Computed values

formula & case & theory & remark & result \\
\hline
*RhCl(CO) → *Rh(CO) + *Cl over Rh(111) & - & harmonic transition-state theory on optB88-vdW//rev-vdW-DF2 & the same calculation in rev-vdW-DF2 missed its lab check on barriers & log10 kf(200 °C) in s⁻¹ 7.9; log10 kf(300 °C) in s⁻¹ 8.8; log10 kf(400 °C) in s⁻¹ 9.4; lg(k_rev/s⁻¹) at 300 °C, site-normalised, unit coverages 11.8 \\
wurtzite-structure GaN with 16.7% of its cation sites occupied by Er & cell relaxed to zero stress, single Ga40Er8N48 SQS, lowest-energy polarization inversion path found with no imposed uniformity, 48 f.u. & r²SCAN+rVV10 & 4f levels left out & transition-state volume per cation 24.85 Å3; c/a ratio at the transition state 1.603; computed energy band gap (at the transition state) 2.05 eV \\
thermal ALD of iridium films on Ir(211) from Ir(CH2CHCH2)3, with H2 as the second reactant & doses: 10 Pa for 2 s then 100 Pa for 10 s, with 5 s purges & a mean-field microkinetic model on rev-vdW-DF2 (worse than guessing on published processes) & this model missed its lab check; every site acts as a step edge in the model; the precursor already loosens a ligand as it lands; the model has no sink for the precursor's carbon, so any that stays limits growth; unlimited, CVD-like growth from an endless supply of gas, with solid C favoured & net Ir GPC at 200 °C 130 atoms/nm²; net Ir GPC at 400 °C 67 atoms/nm² \\
gas-phase dissociative electron attachment e⁻ + NHtBu → NtBu⁻ + H & parent molecule: tert-butylaminyl radical & PBE0-D3(BJ)//ωB97X-D3(BJ) & not checked against measurements & thermochemical reaction threshold ΔE(0 K) 3.36 eV \\
Hf0.5Zr0.5O2:La (12.5 cat%) in the monoclinic P21/c phase with compensating V_O on 3.12% of sites & lattice-matched to the polar phase's (111) plane under +2% biaxial strain, own minimum-energy orientation, cation disorder from a single Hf14Zr14La4O62 SQS & r²SCAN+rVV10 & not checked against measurements & one third of the trace of the static dielectric tensor at fixed strain 21.2; ε⊥ at constant strain (long axis ≈55°, twofold axis ≈55° to the film normal, normal within the obtuse monoclinic angle) 21.3; average high-frequency dielectric constant ε∞ 4.76; minimum principal value of the static relative permittivity tensor at fixed strain 18.9; intermediate principal value of the clamped static dielectric tensor 21.5; largest principal static dielectric constant at fixed strain 23.0 \\
the gas-phase dissociative electron attachment e⁻ + SnH3Et → SnH2Et + H⁻ & - & ωB97M-V//ωB97X-D3(BJ) & not checked against measurements & thermochemical reaction threshold ΔE(0 K) 2.45 eV \\
Ru + Rh system (two neutral atoms in free space) & lowest-lying electronic state obtained & scalar-relativistic r²SCAN & - & E_HOMO at R = 0.3 Å -3.25 eV; E_HOMO at R = 0.35 Å -4.86 eV; E_HOMO at R = 0.4 Å -4.16 eV; E_HOMO at R = 0.45 Å -4.82 eV; E_HOMO at R = 0.5 Å -4.91 eV; E_HOMO at R = 0.6 Å -4.21 eV \\
amorphous GaZnO_x (Ga/Zn = 1/1) & Zn atom (bonded to 4 O; 3.78 Å from the defect) at interstitial H (charge -1; as H on metal; nearest metals Zn at 1.7 Å, Zn at 1.8 Å, Ga at 2.5 Å, Zn at 3.1 Å and Ga at 3.3 Å) & r2SCAN meta-GGA & not checked against measurements; a learned potential made the glass; usually not the lowest form at this charge; without the cell's charged background, about 0.2 eV higher per unit of positive charge; with the core hole its sign may differ & Zn 1s XPS binding energy shift (initial-state approximation) referenced to the mean of all Zn sites in the defect-free film 0.16 eV; ΔEB(Zn 1s, initial state) with respect to the same site in the defect-free cell -0.01 eV \\